With r2SCAN+rVV10, we obtain for Bi5O7F (C2/m) a hole mass (along b) of 1.1 m_e.
Calculations on Nb3Mo(PO4)6 (R3) with HSE06 hybrid DFT yield a sizes of the largest moments within atomic spheres (Mo) of 1.74 μB.
With r2SCAN meta-GGA, we obtain for V4O5(AsO4)2 (P1) a bulk modulus of 110 GPa.
Calculations on ZnCoO(PO4) (P-1) with r2SCAN+U yield a calculated band gap of 1.67 eV.
Calculations on MgMn3O7 (R-3) with r2SCAN+U yield a net moment of 0.82 μB per atom.
With r2SCAN+rVV10, we obtain for CsLiTcI6 (P312) an electrons per atom (filled shells, Cs 5p) of 6.0, a band centre from the valence band top (filled shells, Cs 5p) of -7.69 eV, an electrons per atom (filled shells, Tc 4d) of 5.7, a band centre from the valence band top (filled shells, Tc 4d) of -2.72 eV, an electrons per atom (filled shells, I 5p) of 5.4 and a band centre from the valence band top (filled shells, I 5p) of -1.47 eV.
Calculations on Li3Pu3VS8 (R-3m) with r2SCAN meta-GGA yield a band centre from the Fermi level (filled shells, S 3p) of -3.08 eV.
Calculations on La6RhO12 (R-3) with r2SCAN meta-GGA yield an electrons per atom (filled shells, La 5d) of 1.1, a band centre from the valence band top (filled shells, La 5d) of -1.85 eV, an electrons per atom (filled shells, La 4f) of 0.2, a band centre from the valence band top (filled shells, La 4f) of -0.93 eV, an electrons per atom (filled shells, Rh 4d) of 6.5 and a band centre from the valence band top (filled shells, Rh 4d) of -4.44 eV.
Calculations on Sc3NiGa3Sn2 (P-62m) with r2SCAN meta-GGA yield a wavelength (dip in reflectance) of 480 nm and a reflectance (dip in reflectance) of 47 %.
Calculations on SrPdPtBi2 (P2_1/m) with r2SCAN+rVV10 yield a reflectance (450 nm) of 36 %, a reflectance (550 nm) of 44 %, a reflectance (633 nm) of 53 % and a reflectance (650 nm) of 55 %.
With r2SCAN+U, we obtain for FeAu2InO6 (C2/c) a mean Bader basin volume (Fe) of 8.1 Å³, a mean Bader basin volume (Au) of 16.2 Å³, a mean Bader basin volume (In) of 12.1 Å³ and a mean Bader basin volume (O) of 11.4 Å³.
With r2SCAN meta-GGA, we obtain for Ba3CuNb2O9 (C2/m) a net moment of 0.00 μB per atom.
With r2SCAN meta-GGA, we obtain for the 237Np Mössbauer spectrum of Fr2NpI6 (Fm-3m) an isomer shift against NpAl2 (Np) of 2 mm/s.
Calculations on Ti6RhAl2 (P-62m) with r2SCAN meta-GGA yield a calculated band gap of 0.00 eV.
With r2SCAN meta-GGA, we obtain for La8CoCu2 (C2/m) a log moment slope with log volume of 2.49 and a hydrostatic bulk modulus of 33.3 GPa.
With r2SCAN+rVV10, we obtain for Y2PoS2 (P-3m1) a field gradient Vzz (Y) of 2.15 ×10²¹ V/m², a field gradient's asymmetry (Y) of 0.00, a field gradient Vzz (Po) of 0.62 ×10²¹ V/m², a field gradient's asymmetry (Po) of 0.00, a field gradient Vzz (S) of -1.19 ×10²¹ V/m² and a field gradient's asymmetry (S) of 0.00.